Calculations on LuScCu2O2Se2 (space group P4mm, no. 99) (uniaxial [110] strain of -3%) with r2SCAN meta-GGA yield a hole mass (harmonic mean over directions) of 0.593 m_e, a median energy of the optical transitions of 5.585 eV, an energy relative to the unstrained cell of 6.786 meV/atom and a uniaxial stress, positive in tension of -4.720 GPa. With rVV10, we obtain for C16H15 (space group P-1, no. 2) (remark: doubtful) a hole mass (harmonic mean over directions) of 1.877 m_e. With rev-vdW-DF2, we obtain for C6H4N2Se (space group P21/c, no. 14) (under 3 GPa pressure) (remark: doubtful) a hole mass (harmonic mean over directions) of 5.256 m_e. Calculations on C8H7ClO2Ru (space group P-1) with optB88-vdW (remark: doubtful) yield a hole mass (harmonic mean over directions) of 8.059 m_e.